Within r2SCAN+U, Pt2TiO6 [P4_2/mnm] (temperature: 300) is found to have a lattice thermal conductivity along the most conductive direction at 300 K (BTE, r2SCAN+U) of 36.61 W/m·K, an average κ_L at 300 K without isotope scattering (r2SCAN+U, phonon BTE) of 30.33 W/m·K, a 4-phonon to total scattering rate ratio τ_4ph⁻¹/τ_tot⁻¹ for heat-carrying modes (phonon BTE, r2SCAN+U, 300 K) of 3.8 %, a MFP above which phonons contribute half of κ_L at 300 K from the Boltzmann transport equation with r²SCAN+U of 86.6 nm, a lattice thermal conductivity along the a axis at 300 K from the Boltzmann transport equation with r2SCAN+U of 26.70 W/m·K and a lattice thermal conductivity along the b axis at 300 K (BTE, r2SCAN+U) of 26.70 W/m·K.